Formula	System	Method	Remark	Apparent barrier (transition state vs. separated reactants) [eV]	Shift of the transition-state energy by the inhibitor, inhibited less uninhibited surface, each at its best site [eV]
bare Ru(0001) surface	reaction Ru(tmm)(CO)3 → C7H5O3Ru* + H* (by C-H scission; Ru(tmm)(CO)3 = tricarbonyl(trimethylenemethane)ruthenium) at a full inhibitor layer of trimethylamine (bound by NMe3 → C3H8N* + ½ H2; 3.2 per nm²), less one molecule per cell,, A = 1.57 nm² per cell	r²SCAN+rVV10	not checked against measurements; other bonds change too; the top may be a constrained point on the way into the layer	-0.41	3.22